Simulation summary

LaZnSnH (P4/nmm) by r²SCAN → R at λ = 450 nm 56 %, R at λ = 550 nm 53 %, R at λ = 633 nm 50 %, R at λ = 650 nm 51 %
CaPdF4 (I-4m2) by r²SCAN → calcium electric field gradient (V_zz) 0.195 ×10²¹ V/m², EFG asymmetry parameter η at the Ca site 0.00, magnitude of e²qQ/h at the Ca site 0.193 MHz, highest nuclear quadrupole resonance frequency of calcium 0.041 MHz, fluorine electric field gradient (V_zz) 13.7 ×10²¹ V/m², EFG asymmetry parameter η at the F site 0.53
PbZrBr6 (C2/m) by r2SCAN+rVV10 → m_dh* 2.4 m_0, effective density of states in the valence band at room temperature 9.3e+19 cm⁻³, energy separation between the two highest valence bands 0.26 eV
Sc4IrCu2Al (R-3m) by r²SCAN → magnitude of e²qQ/h at the Al site 2.99 MHz, highest nuclear quadrupole resonance frequency of aluminum 0.898 MHz
SrMnPuO6 (P-31c) by r²SCAN → mean atomic volume 14.3 Å³/atom
PbYbCuSe3 (Cmcm) by r²SCAN → occupation n_6s per Pb atom 1.9, centroid of the occupied Pb 6s PDOS (E_F = 0) -7.54 eV, occupation n_6p per Pb atom 1.4, occupation n_5d per Yb atom 2.0, occupation n_4f per Yb atom 13.4, centroid of the occupied Yb 4f PDOS (E_F = 0) -1.22 eV
Fe5As (C2/m) by r²SCAN → mean net atomic charge of Fe from Bader analysis 0.14 e, mean net atomic charge of As from Bader analysis -0.69 e
MgIn8Sn2 (P4/mmm) by r²SCAN → occupation n_5p per Sn atom 2.3, centroid of the occupied Sn 5p PDOS (E_F = 0) -3.24 eV